{"formula": "InGa3AlBP6", "sg": "P1", "xc": "GFN1-xTB (tight binding)", "shear modulus (Hill average) [GPa]": 40.94, "Young's modulus (Hill average) [GPa]": 104.7, "highest zone-centre vibration of the computed cell [cm⁻¹]": 519.6, "Poisson's ratio (Hill average)": 0.279, "Vickers hardness (empirical estimate) [GPa]": 6.183, "longitudinal speed of sound in a polycrystal [km/s]": 6.033}
{"formula": "monoclinic cobalt(II) metavanadate", "sg": "C2/m", "case": "point defect Vac_V⁰, 27-atom cell", "xc": "GGA-PBEsol", "net spin moment of the cell [μB]": 10, "largest spin moment on one atom [μB]": 2.424}
{"formula": "CsCl-type ScCu", "case": "point defect W_Sc, 1 in 16", "xc": "r²SCAN", "substitution energy [eV]": 2.36}
{"formula": "trigonal Sr2CaF6", "sg": "P-3m1", "xc": "DFT-LDA", "lattice constant a [Å]": 3.933, "lattice constant c [Å]": 9.601}
{"formula": "hexagonal Zn2In2S5", "sg": "P63mc", "xc": "PBE+D3(BJ)", "calculated band gap [eV]": 0.18, "measured": "optical gap = 2.5 eV (hexagonal, 300 K, from fundamental absorption edge)"}
{"formula": "2H-GaCuO2", "sg": "P63/mmc", "case": "(10-10)-oriented surface, 13.1 Å film", "xc": "HSE06+D3(BJ)", "calculated band gap [eV]": 1.92, "measured": "bulk GaCuO2 (phase not stated): optical gap = 3.6 eV (direct absorption edge, at F and L points)"}
{"formula": "triclinic ScGa2Al3N6", "sg": "P1", "xc": "MACE-MPA-0 (machine-learned potential)", "volume [Å³/atom]": 11.6}
{"formula": "GaAlNAs", "sg": "Pmm2", "xc": "GGA-PBE", "density of states within about 0.4 eV of the Fermi level [states/eV per atom]": 0.155}
{"formula": "3R-MoSSe", "case": "two-dimensional crystal, 1 layer", "xc": "DFT-LDA", "cleavage energy [J/m2]": 0.34}
{"formula": "tetragonal Hf6TaWC8", "sg": "I4/mmm", "xc": "GGA-PBEsol", "density [g/cm³]": 13.54, "mean distance to the nearest neighbour [Å]": 2.234, "lattice constant a [Å]": 4.551, "lattice constant c [Å]": 18.13, "mean distance from Ta to its 6 nearest neighbours [Å]": 2.249, "mean distance from W to its 6 nearest neighbours [Å]": 2.250}
{"formula": "orthorhombic Pb3C2Ge", "sg": "C2221", "xc": "PET-OMat-S (machine-learned potential)", "formation energy [eV/atom]": 1.14}
{"formula": "orthorhombic AlIn3P2AsSb", "sg": "Pmm2", "xc": "GGA-PBEsol", "remark": "doubtful: the gap is so narrow that the bands may be inverted", "mean electron effective mass [m_e]": 0.04}